At the r2SCAN+rVV10 level, Ir substituting for Zn in ordered Mg$_{0.5}$Zn$_{0.5}$Se in P$\bar{4}$m2, #115 (an ordered alloy) (remark: the spin is unsure) shows an Ir local moment for q = 0 (PAW sphere) of 1.81 Bohr magnetons and an Ir local moment for q = -1 (PAW sphere) of 1.22 Bohr magnetons.